When an ordered monolayer of the phosphonic acid C6H6F9O3P (R-PO(OH)2 → RPO3H* + ½ H2, R = 1H,1H,2H,2H-perfluorohexyl) on bare Ir(111) substrate (molecules packed at 2.24 per nm², 1 to a cell) is calculated with optB88-vdW on rev-vdW-DF2 geometries (remark: not checked against measurements; noisy by about 0.05 eV), the work function of the uncoated surface is 5.78 eV.
We ran LAK on r2SCAN geometries on a Ga atom (bonded to 5 O; to 4 O without the defect; 3.82 Å from the defect) at interstitial H (charge -1; as H on metal; nearest metals Zn at 1.6 Å, Zn at 2.2 Å, Zn at 2.4 Å, Zn at 2.8 Å and Ga at 2.8 Å) in amorphous Ga-Zn-O with Ga:Zn = 1:1 (remark: such values missed their lab check; a learned potential made the glass; usually not the lowest form at this charge; includes a lasting rearrangement of the glass; the sign means little, as η is near 1) and found that its quadrupole coupling C_Q of ⁷¹Ga is -14.1 MHz.
When (Si, Sn):ZrO₂, antipolar orthorhombic Pbca, Si/(all cations) = 3.12%, Sn/(all cations) = 3.12% (σ = 0, single SQS configuration, Zr₃₀SiSnO₆₄) is calculated with r2SCAN+rVV10 (remark: not checked against measurements), the shortest edge of the pseudocubic cell is 5.021 Å, the middle edge of the pseudocubic cell is 5.081 Å and the longest edge of the pseudocubic cell is 5.239 Å.
We ran RPBE//r2SCAN+rVV10 on the reaction NH3 → NH2* + H* (dissociative adsorption) on bare Co(0001) (0.84 nm² cell) (remark: r2SCAN+rVV10 missed its lab check on barriers) and found that its activation barrier (from the adsorbed state) is 1.35 eV, its transition-state energy (relative to the separated reactants) is 0.93 eV and its reverse barrier is 1.01 eV.
We ran rev-vdW-DF2 on r2SCAN+rVV10 geometries on the reaction Si-N + HCl → Si-Cl + H-N of one molecule with one Si-N bond in Si-rich a-SiN:H with 13 at.% H (Si₅₂N₅₆H₁₆ model) (bond selected as typical, Si–N distance 1.71 Å, first shell of 4 N for the attacked Si and 3 Si for the leaving N, Si–N–Si angles involving the bond 105°, 117°) (remark: not checked against measurements; the glass is a bond-switching model) and found that its energy of the molecule beside the bond before it reacts (relative to the free gas and the empty glass) is -0.01 eV.
We ran r2SCAN on Ti on Hf's site next to interstitial H in HfO2 (Pca21) (charge +2, C1 symmetry, local vibrational mode: the highest of 3, mainly a stretch of O-H) (remark: the neighbours' giving way would lower it by roughly 2%) and found that its anharmonic fundamental wavenumber (along this mode alone) is 3344 cm-1, its anharmonic first-overtone wavenumber is 6475 cm-1, its anharmonic fundamental wavenumber (with D in place of H) is 2473 cm-1, its anharmonic H/D wavenumber ratio is 1.352 and its anharmonic change of the wavenumber (from the harmonic one) is -5.7 %.
When an In atom (neighbours O at 2.07, 2.19, 2.22, 2.27 and 2.35 Å; H at 1.83 Å; nearest metal In at 3.12 Å; 1.83 Å from the defect) at interstitial H (charge -1; as H on metal; nearest metals In at 1.8 Å, In at 2.1 Å, In at 2.4 Å, Zn at 3.0 Å and Zn at 3.1 Å) in amorphous In-Zn-O with In:Zn = 2:1 is calculated with HSE06 ΔSCF on r2SCAN geometries (remark: not checked against measurements; a learned potential made the glass; usually not the lowest form at this charge; without the cell's charged background, about 0.2 eV higher per unit of positive charge), the core-level In 3d binding-energy shift (relative to its element's mean in the defect-free film) is -0.48 eV.
When a shorted capacitor of polar (Pca21) Hf0.5Zr0.5O2 (001) between Ti-ended TiN(111) electrodes (8 cation planes thick, ordered alloy, rock-salt TiN strained to fit the film, abrupt single-domain model, polarization counted from cubic fluorite, with 1/2 H added for each outermost cation at its top interface, at the top electrode) is calculated with RPBE on r2SCAN+rVV10 geometries (remark: the same calculation in r2SCAN+rVV10 missed its lab check; includes any change in the interface's bonding), the change in the electron barrier on polarization switching (pointing away from the electrode minus toward it) is -0.44 eV.